Crystal  Space group  Method  Remark  Result
RuRe  P-3m1  DFT (PBEsol)  -  density of states within about 0.2 eV of the Fermi level 0.749 states/eV per atom; mean Fermi velocity 5.729 10⁵ m/s
TaVTe2  R-3m  DFT (PBE)  doubtful: it includes the strain energy of another functional's geometry  energy of formation 0.43 eV/atom